First-principles data

r2SCAN+rVV10 run on SrGa2Te4 (strontium gallium telluride) (space group Cccm, #66) finished: shear modulus = 18 GPa, Young's modulus = 44 GPa